Simulation summary

crystal & case & theory & remark & result \\
\hline
cyclo[CH2CH2CH2CH2CH2] adsorbed on δ-phase Ni2Si(100) with Ni termination (axes b < a < c) & - & rev-vdW-DF2 & - & ΔZPE of adsorption -0.05 eV; sum of net atomic Bader charges over the adsorbate 0.03 e; adsorption-induced work function shift Δφ for a surface area of 1.05 nm² per adsorbate -0.63 eV; highest harmonic wavenumber of the adsorbate 3006 1/cm \\
W(C6H6)2 adsorbed on Si-terminated tetragonal WSi2(112) & - & rev-vdW-DF2 & - & ΔZPE of adsorption 0.08 eV; sum of net atomic Bader charges over the adsorbate 0.48 e; adsorption-induced work function shift Δφ for a surface area of 1.66 nm² per adsorbate -1.66 eV; highest harmonic wavenumber of the adsorbate 3107 1/cm \\
PH3 adsorbed on Cu(111) & - & rev-vdW-DF2 & - & ΔZPE of adsorption 0.07 eV; sum of net atomic Bader charges over the adsorbate 0.14 e; adsorption-induced work function shift Δφ for a surface area of 0.9 nm² per adsorbate -0.77 eV; highest harmonic wavenumber of the adsorbate 2338 1/cm \\
adsorbed Cl atom on HfN(100) with mixed Hf–N termination & - & rev-vdW-DF2 & the program warned about an electronic state & ΔZPE of adsorption 0.03 eV; sum of net atomic Bader charges over the adsorbate -0.73 e; adsorption-induced work function shift Δφ for a surface area of 1.03 nm² per adsorbate 0.71 eV; highest harmonic wavenumber of the adsorbate 267 1/cm \\
MoO2I2 adsorbate on Mo3Si(110), Si-terminated & - & rev-vdW-DF2 & - & ΔZPE of adsorption 0.02 eV; sum of net atomic Bader charges over the adsorbate -2.49 e; adsorption-induced work function shift Δφ for a surface area of 1.35 nm² per adsorbate 0.27 eV; highest harmonic wavenumber of the adsorbate 619 1/cm \\
CH3NH2 on the Al/Sc-terminated (111) surface of Al3Sc & - & rev-vdW-DF2 & - & ΔZPE of adsorption 0.07 eV; sum of net atomic Bader charges over the adsorbate -0.02 e; adsorption-induced work function shift Δφ for a surface area of 1.16 nm² per adsorbate -0.68 eV; highest harmonic wavenumber of the adsorbate 3397 1/cm \\
CH3CCH on the Al/Co-terminated (110) surface of CoAl & - & rev-vdW-DF2 & - & ΔZPE of adsorption 0.06 eV; sum of net atomic Bader charges over the adsorbate -1.24 e; adsorption-induced work function shift Δφ for a surface area of 0.91 nm² per adsorbate -0.59 eV; highest harmonic wavenumber of the adsorbate 2993 1/cm \\
adsorbed HCN on Ru(0001) & - & rev-vdW-DF2 & - & ΔZPE of adsorption 0.04 eV; sum of net atomic Bader charges over the adsorbate -0.84 e; adsorption-induced work function shift Δφ for a surface area of 1.02 nm² per adsorbate -0.27 eV; highest harmonic wavenumber of the adsorbate 3009 1/cm \\
SiBr3I–MoSi2(110) adsorption system (tetragonal substrate, molybdenum/silicon surface termination) & - & rev-vdW-DF2 & - & ΔZPE of adsorption -0.01 eV; sum of net atomic Bader charges over the adsorbate -0.76 e; adsorption-induced work function shift Δφ for a surface area of 1.25 nm² per adsorbate 0.60 eV; highest harmonic wavenumber of the adsorbate 385 1/cm \\
C2H6 surface species on C54-TiSi2(131) with Si and Ti in the outermost layer (axis lengths a < b < c) & - & rev-vdW-DF2 & - & ΔZPE of adsorption 0.02 eV; sum of net atomic Bader charges over the adsorbate -0.03 e; adsorption-induced work function shift Δφ for a surface area of 1.11 nm² per adsorbate -0.43 eV; highest harmonic wavenumber of the adsorbate 3022 1/cm \\
atomic Cl adsorbed on Mo(321) & - & rev-vdW-DF2 & - & ΔZPE of adsorption 0.03 eV; sum of net atomic Bader charges over the adsorbate -0.59 e; adsorption-induced work function shift Δφ for a surface area of 1.11 nm² per adsorbate 0.17 eV; highest harmonic wavenumber of the adsorbate 269 1/cm \\
dmbd adsorbed on Ru/Si-terminated CsCl-type RuSi(110) & dmbd: 2,3-dimethylbutadiene & rev-vdW-DF2 & - & ΔZPE of adsorption 0.04 eV; sum of net atomic Bader charges over the adsorbate -0.22 e; adsorption-induced work function shift Δφ for a surface area of 0.97 nm² per adsorbate -0.96 eV; highest harmonic wavenumber of the adsorbate 3096 1/cm \\
Si3H8 adsorbed on Si-terminated NbSi2(10-12) & - & rev-vdW-DF2 & some starts fell apart, so it may be short-lived & ΔZPE of adsorption -0.07 eV; sum of net atomic Bader charges over the adsorbate -0.92 e; adsorption-induced work function shift Δφ for a surface area of 1.53 nm² per adsorbate -0.23 eV; highest harmonic wavenumber of the adsorbate 2100 1/cm \\
NiCp(NO) adsorbed on Si-terminated NiSi2(111) & - & rev-vdW-DF2 & - & ΔZPE of adsorption -0.03 eV; sum of net atomic Bader charges over the adsorbate -1.72 e; adsorption-induced work function shift Δφ for a surface area of 1.15 nm² per adsorbate -0.20 eV; highest harmonic wavenumber of the adsorbate 3156 1/cm \\
HMe-amd adsorbed on Rh(111) & HMe-amd: N,N'-dimethylacetamidine & rev-vdW-DF2 & - & ΔZPE of adsorption 0.05 eV; sum of net atomic Bader charges over the adsorbate -0.18 e; adsorption-induced work function shift Δφ for a surface area of 1.01 nm² per adsorbate -1.41 eV; highest harmonic wavenumber of the adsorbate 3293 1/cm \\
WO2F2 adsorbed on W(110) & - & rev-vdW-DF2 & - & ΔZPE of adsorption -0.01 eV; sum of net atomic Bader charges over the adsorbate -1.87 e; adsorption-induced work function shift Δφ for a surface area of 1.14 nm² per adsorbate 0.45 eV; highest harmonic wavenumber of the adsorbate 634 1/cm \\
C2H2 on the Al/Ni-terminated (110) surface of NiAl & - & rev-vdW-DF2 & - & ΔZPE of adsorption 0.08 eV; sum of net atomic Bader charges over the adsorbate -1.50 e; adsorption-induced work function shift Δφ for a surface area of 0.94 nm² per adsorbate -0.32 eV; highest harmonic wavenumber of the adsorbate 2956 1/cm \\
SiI3CH2CHCH2 adsorbed on Ni/Si-terminated NiSi(111) & - & rev-vdW-DF2 & - & ΔZPE of adsorption 0.03 eV; sum of net atomic Bader charges over the adsorbate -1.16 e; adsorption-induced work function shift Δφ for a surface area of 1.16 nm² per adsorbate -0.27 eV; highest harmonic wavenumber of the adsorbate 2965 1/cm \\
adsorbed CH3CHCH2 on Ni(111) & - & rev-vdW-DF2 & - & ΔZPE of adsorption -0.02 eV; sum of net atomic Bader charges over the adsorbate -0.20 e; adsorption-induced work function shift Δφ for a surface area of 0.85 nm² per adsorbate -0.82 eV; highest harmonic wavenumber of the adsorbate 3001 1/cm \\
CO adsorbate on TaSi2(10-12), Si-terminated & - & rev-vdW-DF2 & - & ΔZPE of adsorption 0.07 eV; sum of net atomic Bader charges over the adsorbate -0.38 e; adsorption-induced work function shift Δφ for a surface area of 1.53 nm² per adsorbate 0.05 eV; highest harmonic wavenumber of the adsorbate 1947 1/cm \\
CH3F adsorbed on Si-terminated CoSi2(111) & - & rev-vdW-DF2 & - & ΔZPE of adsorption 0.02 eV; sum of net atomic Bader charges over the adsorbate -0.03 e; adsorption-induced work function shift Δφ for a surface area of 1.12 nm² per adsorbate -0.29 eV; highest harmonic wavenumber of the adsorbate 3039 1/cm \\
C6H6 adsorbed on Co(0001) & - & rev-vdW-DF2 & - & ΔZPE of adsorption -0.08 eV; sum of net atomic Bader charges over the adsorbate -0.47 e; adsorption-induced work function shift Δφ for a surface area of 0.85 nm² per adsorbate -1.16 eV; highest harmonic wavenumber of the adsorbate 3056 1/cm \\
NH3 adsorbed on Si-terminated Mo5Si3(110) & - & rev-vdW-DF2 & - & ΔZPE of adsorption 0.11 eV; sum of net atomic Bader charges over the adsorbate 0.07 e; adsorption-induced work function shift Δφ for a surface area of 1.01 nm² per adsorbate -0.71 eV; highest harmonic wavenumber of the adsorbate 3419 1/cm \\
Al(C2H5)2(EtCp) adsorbed on Al-terminated RuAl(100) & - & rev-vdW-DF2 & - & ΔZPE of adsorption -0.07 eV; sum of net atomic Bader charges over the adsorbate -1.69 e; adsorption-induced work function shift Δφ for a surface area of 1.61 nm² per adsorbate 0.07 eV; highest harmonic wavenumber of the adsorbate 3072 1/cm \\
Al(C2H5)2Cl adsorbate on Al3Ta(110), Al-terminated & - & rev-vdW-DF2 & some starts fell apart, so it may be short-lived & ΔZPE of adsorption 0 eV; sum of net atomic Bader charges over the adsorbate -0.95 e; adsorption-induced work function shift Δφ for a surface area of 1.4 nm² per adsorbate 0.01 eV; highest harmonic wavenumber of the adsorbate 2983 1/cm \\
atomic F adsorbed on N/Ti-terminated TiN(100) & - & rev-vdW-DF2 & - & ΔZPE of adsorption 0.05 eV; sum of net atomic Bader charges over the adsorbate -0.68 e; adsorption-induced work function shift Δφ for a surface area of 1.07 nm² per adsorbate 0.57 eV; highest harmonic wavenumber of the adsorbate 512 1/cm \\
CoI2 on the Co/Si-terminated (100) surface of CoSi & - & rev-vdW-DF2 & - & ΔZPE of adsorption 0.03 eV; sum of net atomic Bader charges over the adsorbate -0.67 e; adsorption-induced work function shift Δφ for a surface area of 1.17 nm² per adsorbate 0.14 eV; highest harmonic wavenumber of the adsorbate 265 1/cm \\
RhF4 adsorbed on Si-terminated MnP-type RhSi(011) (axes b < a < c) & - & rev-vdW-DF2 & - & ΔZPE of adsorption 0.02 eV; sum of net atomic Bader charges over the adsorbate -1.89 e; adsorption-induced work function shift Δφ for a surface area of 1.58 nm² per adsorbate 0.38 eV; highest harmonic wavenumber of the adsorbate 523 1/cm \\
PF3* on Si-terminated IrSi(011) (setting with b < a < c) & - & rev-vdW-DF2 & - & ΔZPE of adsorption 0.05 eV; sum of net atomic Bader charges over the adsorbate 0.02 e; adsorption-induced work function shift Δφ for a surface area of 1.57 nm² per adsorbate 0.09 eV; highest harmonic wavenumber of the adsorbate 825 1/cm \\
SiClI3 adsorbed on Si-terminated TiSi(210) (axes b < c < a) & - & rev-vdW-DF2 & an adsorbate has partly split; some starts fell apart, so it may be short-lived & ΔZPE of adsorption -0.02 eV; sum of net atomic Bader charges over the adsorbate -0.87 e; adsorption-induced work function shift Δφ for a surface area of 0.97 nm² per adsorbate 0.69 eV; highest harmonic wavenumber of the adsorbate 446 1/cm \\
H2 adsorbed on Ir(211) & - & rev-vdW-DF2 & some starts fell apart, so it may be short-lived & ΔZPE of adsorption 0.03 eV; sum of net atomic Bader charges over the adsorbate -0.01 e; adsorption-induced work function shift Δφ for a surface area of 1.09 nm² per adsorbate -0.02 eV; highest harmonic wavenumber of the adsorbate 4258 1/cm \\
Al(CH3)BrCl on the γ-TiAl(110) surface terminated by Al & - & rev-vdW-DF2 & - & ΔZPE of adsorption 0 eV; sum of net atomic Bader charges over the adsorbate -1.06 e; adsorption-induced work function shift Δφ for a surface area of 1.37 nm² per adsorbate 0.42 eV; highest harmonic wavenumber of the adsorbate 3006 1/cm \\